adsorbate-free Ru (0001) facet, C atom (bonded to N and 3 C; one of 2 alike) of intact adsorbed W(NtBu)2(NMe2)2, adsorbed at a surface density of 0.63 × 10¹⁴ per cm² by r2SCAN ΔSCF on r2SCAN+rVV10 geometries (remark: its lab check passed, but had no case like this; partly dissociated, with a bond stretched by over 18%; at best metastable, as a reacted form is lower) => E$_{B}$(C 1s) (E$_{F}$ = 0, calibrated to one experimental line) 285.67 eV
hydroxylated α-Al$_{2}$O$_{3}$ (0001) facet with bridge-bonded OH at a surface concentration of 15.3/nm², C atom (in a molecule with no bond to the surface; bonded to 2 H, N and C; one of 2 alike) of intact adsorbed trimethyl(pyrrolidino)silane, adsorbed at a surface density of 0.73 × 10¹⁴ per cm² by PBEsol ΔSCF on r2SCAN+rVV10 geometries (remark: its lab check passed, but had no case like this) => binding energy E$_{b}$ of the carbon 1s level with respect to the vacuum level of the surface without adsorbates (calibrated to one measured line) 290.13 eV
hydroxylated m-HfO$_{2}$($\bar{1}$11) with terminal and bridging OH coverages of 2.3 and 2.3 nm⁻², C atom (in C4H11O3Si; bonded to 3 H and C; one of 2 alike) of the adsorbed product of the step O-Si(OEt)3* + H2O → O-Si(OH)(OEt)2* + EtOH (earlier: Si(OEt)4 binds at O-H and loses OEt as EtOH), adsorbed at a surface density of 0.76 × 10¹⁴ per cm² by HSE06 ΔSCF on r2SCAN+rVV10 geometries (remark: its lab check passed, but had no case like this; the product may have lower forms) => binding energy E$_{b}$ of the carbon 1s level with respect to the vacuum level of the surface without adsorbates (calibrated to one measured line) 289.72 eV
pristine C54 TiSi$_{2}$(001), C atom (bonded to 3 H and C, and to Ti of the surface) of intact adsorbed Ta(NtBu)(NEt2)3, adsorbed at a surface density of 0.64 × 10¹⁴ per cm² by RPBE ΔSCF on r2SCAN+rVV10 geometries (remark: its lab check passed, but had no case like this; the thin slab distorts; the surface is metastable, as it has a lower form; partly dissociated, with a bond stretched by over 18%; at best metastable, as a reacted form is lower; a bond of the surface opens) => E$_{B}$(C 1s) (E$_{F}$ = 0, calibrated to one experimental line) 285.05 eV
NH$_{2}$/H-terminated AlN(10$\bar{1}$0) (one NH$_{2}$ on each top-layer Al, one H on each top-layer N), C atom (in C5H5Mg; bonded to H, 2 C and Mg; one of 3 alike) of the adsorbed product of the step N-H* + MgCp2 → N-Mg(C5H5)* + CpH, adsorbed at a surface density of 1.08 × 10¹⁴ per cm² by r2SCAN ΔSCF on r2SCAN+rVV10 geometries (remark: its lab check passed, but had no case like this; the product may have lower forms) => binding energy E$_{b}$ of the carbon 1s level with respect to the vacuum level of the surface without adsorbates (calibrated to one measured line) 288.51 eV
(0001) face of beta-Si$_{3}$N$_{4}$ bearing 6.0 OH and 6.0 NH species per square nanometre, C atom (in C12H33N4Zr; bonded to 3 H and N; C-N 1.45 Å) of reacted Zr(NEtMe)4 (turned into C12H33N4Zr (with H from the slab, on O)), adsorbed at a surface density of 0.67 × 10¹⁴ per cm² by HSE06 ΔSCF on r2SCAN+rVV10 geometries (remark: its lab check passed, but had no case like this; the surface is metastable, as it has a lower form; other products may be lower) => binding energy E$_{b}$ of the carbon 1s level with respect to the vacuum level of the surface without adsorbates (calibrated to one measured line) 290.53 eV
p(2×2) asymmetric-dimer reconstruction of clean Ge(100), C atom (bonded to 3 H and N; one of 8 alike) of intact adsorbed Zr(NMe2)4, adsorbed at a surface density of 0.78 × 10¹⁴ per cm² by PBEsol ΔSCF on r2SCAN+rVV10 geometries (remark: its lab check passed, but had no case like this) => binding energy E$_{b}$ of the carbon 1s level with respect to the vacuum level of the surface without adsorbates (calibrated to one measured line) 290.38 eV
bare (101) surface of anatase TiO$_{2}$, C atom (bonded to 3 H and Al; C-Al 1.97 Å) of intact adsorbed AlMe2Cl, adsorbed at a surface density of 0.86 × 10¹⁴ per cm² by HSE06 ΔSCF on r2SCAN+rVV10 geometries (remark: its lab check passed, but had no case like this) => binding energy E$_{b}$ of the carbon 1s level with respect to the vacuum level of the surface without adsorbates (calibrated to one measured line) 288.39 eV
adsorbate-free Cu (100) facet, C atom (bonded to 3 H and C) of intact adsorbed acetic acid, adsorbed at a surface density of 0.99 × 10¹⁴ per cm² by RPBE ΔSCF on r2SCAN+rVV10 geometries (remark: the hole is probably overscreened in this small cell; a charge-transfer final state, so the main line may lie higher) => E$_{B}$(C 1s) (E$_{F}$ = 0, calibrated to one experimental line) 286.27 eV
OH/H$_{2}$O-terminated GaN(0001) (3:1, one adsorbate on each top Ga atom), C atom (in C5H16NSi, which has no bond to the surface; bonded to 3 H and N; one of 2 alike) of reacted SiMe3(NMe2) (turned into C5H16NSi (with H from the slab, with no bond to the surface)), adsorbed at a surface density of 0.95 × 10¹⁴ per cm² by r2SCAN ΔSCF on r2SCAN+rVV10 geometries (remark: its lab check passed, but had no case like this; the slab has an unscreened polarization field; the surface is metastable, as it has a lower form; the slab's own field lowers the top's lines by roughly 0.2 eV against the substrate's; other products may be lower) => binding energy E$_{b}$ of the carbon 1s level with respect to the vacuum level of the surface without adsorbates (calibrated to one measured line) 291.63 eV
adsorbate-free 4H-SiC(11$\bar{2}$0) surface, surface C atom (bonded to 3 Si, and to C of the adsorbate; 0.1 Å above the adsorbate-free surface's top heavy atom) beside intact adsorbed aniline, adsorbed at a surface density of 0.93 × 10¹⁴ per cm² by r2SCAN ΔSCF on r2SCAN+rVV10 geometries => binding energy E$_{b}$ of the carbon 1s level with respect to the vacuum level of the surface without adsorbates (calibrated to one measured line) 289.25 eV, C 1s core-level shift with respect to the substrate line 1.44 eV, C 1s initial-state shift vs. the substrate line 1.52 eV, relaxation contribution to the C 1s chemical shift with respect to the substrate peak -0.08 eV
adsorbate-free W (110) facet, C atom (in C2H6Al; bonded to 3 H and Al) of the adsorbed product of the step AlHMe2 → AlMe2* + H*, adsorbed at a surface density of 0.88 × 10¹⁴ per cm² by PBEsol ΔSCF on r2SCAN+rVV10 geometries (remark: its lab check passed, but had no case like this; the product may have lower forms) => E$_{B}$(C 1s) (E$_{F}$ = 0, calibrated to one experimental line) 283.29 eV
adsorbate-free Rh (111) facet, C atom (in a molecule with no bond to the surface; bonded to 2 H, C and Ga; one of 3 alike) of intact adsorbed GaEt3, adsorbed at a surface density of 1.01 × 10¹⁴ per cm² by PBEsol ΔSCF on r2SCAN+rVV10 geometries (remark: its lab check passed, but had no case like this; at best metastable, as a reacted form is lower; a charge-transfer final state, so the main line may lie higher) => E$_{B}$(C 1s) (E$_{F}$ = 0, calibrated to one experimental line) 283.59 eV
low-cristobalite SiO$_{2}$ (101) facet terminated by single silanols at 4.9/nm², C atom (in C4H11HfO2; bonded to 2 H, O and C; one of 2 alike) of the adsorbed product of the step O-Hf(OEt)3* → O-HfH(OEt)2* + MeCH=O (earlier: Hf(OEt)4 monomer binds at O-H and loses OEt as EtOH), adsorbed at a surface density of 0.61 × 10¹⁴ per cm² by r2SCAN ΔSCF on r2SCAN+rVV10 geometries (remark: its lab check passed, but had no case like this; the product may have lower forms) => binding energy E$_{b}$ of the carbon 1s level with respect to the vacuum level of the surface without adsorbates (calibrated to one measured line) 291.89 eV
clean wurtzite ZnO(10$\bar{1}$0), C atom (in C5HF6O2; bonded to H and 2 C) of reacted hexafluoroacetylacetone (enol) (split into C5HF6O2 (on Zn) and H (on O)), adsorbed at a surface density of 0.75 × 10¹⁴ per cm² by PBEsol ΔSCF on r2SCAN+rVV10 geometries (remark: its lab check passed, but had no case like this; other products may be lower) => binding energy E$_{b}$ of the carbon 1s level with respect to the vacuum level of the surface without adsorbates (calibrated to one measured line) 289.87 eV
clean c-TaN(100) with a distorted structure, C atom (bonded to H and 2 C; one of 2 alike) of intact adsorbed pyrrole, adsorbed at a surface density of 0.65 × 10¹⁴ per cm² by PBEsol ΔSCF on r2SCAN+rVV10 geometries (remark: its lab check passed, but had no case like this; the thin slab distorts; the surface is metastable, as it has a lower form; the slab is probably too thin, so it may be 0.4 eV off) => E$_{B}$(C 1s) (E$_{F}$ = 0, calibrated to one experimental line) 284.66 eV
amorphous Ta$_{2}$O$_{5}$ with a surface OH density of 4.7 nm⁻², C atom (in C9H17N2Zr; bonded to 3 H and N; one of 4 alike) of the adsorbed product of the step O-H* + ZrCp(NMe2)3 → O-Zr(C5H5)(NMe2)2* + HNMe2, adsorbed at a surface density of 0.79 × 10¹⁴ per cm² by r2SCAN ΔSCF on r2SCAN+rVV10 geometries (remark: its lab check passed, but had no case like this; one small patch, and a learned potential made the glass; the surface is metastable, as it has a lower form; the product may have lower forms) => binding energy E$_{b}$ of the carbon 1s level with respect to the vacuum level of the surface without adsorbates (calibrated to one measured line) 290.61 eV
H/Si(100)-(2×1) (1 ML, one H per dimer atom), C atom (in a molecule with no bond to the surface; bonded to 3 H and N; one of 10 alike) of intact adsorbed Ta(NMe2)5, adsorbed at a surface density of 0.85 × 10¹⁴ per cm² by HSE06 ΔSCF on r2SCAN+rVV10 geometries (remark: its lab check passed, but had no case like this) => binding energy E$_{b}$ of the carbon 1s level with respect to the vacuum level of the surface without adsorbates (calibrated to one measured line) 289.73 eV
Mo(110)-(2×1)-O (θ = 1/2, 3-fold hollow sites), C atom (bonded to O and Ru, and to 3 Mo of the surface; one of 2 alike) of intact adsorbed tricarbonyl(1,3-cyclohexadiene)ruthenium, adsorbed at a surface density of 0.89 × 10¹⁴ per cm² by RPBE ΔSCF on r2SCAN+rVV10 geometries (remark: its lab check passed, but had no case like this; a bond of the surface opens) => E$_{B}$(C 1s) (E$_{F}$ = 0, calibrated to one experimental line) 284.71 eV
clean rutile-SnO$_{2}$(110) slab, C atom (in C9H17HfN2; bonded to 3 H and N; C-N 1.41 Å) of reacted HfCp(NMe2)3 (split into C9H17HfN2 (on O) and C2H6N (on Sn)), adsorbed at a surface density of 0.78 × 10¹⁴ per cm² by r2SCAN ΔSCF on r2SCAN+rVV10 geometries (remark: its lab check passed, but had no case like this; other products may be lower) => binding energy E$_{b}$ of the carbon 1s level with respect to the vacuum level of the surface without adsorbates (calibrated to one measured line) 291.95 eV
adsorbate-free Co (0001) facet, C atom (in CF; bonded to F, and to 3 Co of the surface) of reacted CF2 (split into CF (on Co) and F (on Co)), adsorbed at a surface density of 1.19 × 10¹⁴ per cm² by RPBE ΔSCF on r2SCAN+rVV10 geometries (remark: its lab check passed, but had no case like this; other products may be lower) => E$_{B}$(C 1s) (E$_{F}$ = 0, calibrated to one experimental line) 284.93 eV
adsorbate-free Al (111) facet, C atom (in C12H10Co2O6; bonded to O and Co; one of 4 alike) of reacted dicobalt hexacarbonyl tert-butylacetylene (rearranged), adsorbed at a surface density of 0.91 × 10¹⁴ per cm² by PBEsol ΔSCF on r2SCAN+rVV10 geometries (remark: its lab check passed, but had no case like this; other products may be lower) => E$_{B}$(C 1s) (E$_{F}$ = 0, calibrated to one experimental line) 286.52 eV
(111)-oriented bixbyite In$_{2}$O$_{3}$ with a bare surface, C atom (bonded to 3 H and C) of intact adsorbed EtSH, adsorbed at a surface density of 0.56 × 10¹⁴ per cm² by r2SCAN ΔSCF on r2SCAN+rVV10 geometries (remark: its lab check passed, but had no case like this; at best metastable, as a reacted form is lower) => binding energy E$_{b}$ of the carbon 1s level with respect to the vacuum level of the surface without adsorbates (calibrated to one measured line) 290.60 eV
hydroxylated ($\bar{1}$11) surface of monoclinic ZrO$_{2}$ with 4.5 bridging OH groups per nm², C atom (bonded to 3 H and Al; C-Al 1.98 Å) of intact adsorbed AlMe2(OiPr), adsorbed at a surface density of 0.75 × 10¹⁴ per cm² by PBEsol ΔSCF on r2SCAN+rVV10 geometries (remark: its lab check passed, but had no case like this; a bond of the surface opens) => binding energy E$_{b}$ of the carbon 1s level with respect to the vacuum level of the surface without adsorbates (calibrated to one measured line) 288.02 eV
bare Pd(111), C atom (bonded to H and 2 C, and to Pd of the surface) of intact adsorbed acetylacetone (enol), coverage 0.95 per nm² by RPBE ΔSCF on r2SCAN+rVV10 geometries (remark: its lab check passed, but had no case like this) => E$_{B}$(C 1s) (E$_{F}$ = 0, calibrated to one experimental line) 284.14 eV
clean TiN(100), C atom (in CH3; bonded to 3 H, and to Ti of the surface) of the adsorbed product of the step AlMe2Cl → AlMeCl* + Me*, adsorbed at a surface density of 0.86 × 10¹⁴ per cm² by r2SCAN ΔSCF on r2SCAN+rVV10 geometries (remark: its lab check passed, but had no case like this; the program warned about the relaxation's electronic state; the product may have lower forms) => E$_{B}$(C 1s) (E$_{F}$ = 0, calibrated to one experimental line) 282.93 eV
adsorbate-free Ir (111) facet, C atom (in C11H10Co2O5; bonded to 2 C and 2 Co) of the adsorbed product of the step CCTBA → CO* + C11H10Co2O5* (CCTBA dissociates at its Co-C bond), adsorbed at a surface density of 0.98 × 10¹⁴ per cm² by r2SCAN ΔSCF on r2SCAN+rVV10 geometries (remark: its lab check passed, but had no case like this; the product may have lower forms) => E$_{B}$(C 1s) (E$_{F}$ = 0, calibrated to one experimental line) 283.49 eV
amorphous InGaZnO$_{4}$ with a surface OH density of 6.9 nm⁻², C atom (in C8H18N2W; bonded to 3 H and C; one of 6 alike) of the adsorbed product of the step O-H* + O-W(NtBu)2(NMe2)* → (O)2W(NtBu)2* + HNMe2 (earlier: W(NtBu)2(NMe2)2 binds at O-H and loses NMe2 as HNMe2), adsorbed at a surface density of 0.86 × 10¹⁴ per cm² by r2SCAN ΔSCF on r2SCAN+rVV10 geometries (remark: its lab check passed, but had no case like this; one small patch, and a learned potential made the glass; the surface is metastable, as it has a lower form; the product may have lower forms) => binding energy E$_{b}$ of the carbon 1s level with respect to the vacuum level of the surface without adsorbates (calibrated to one measured line) 289.66 eV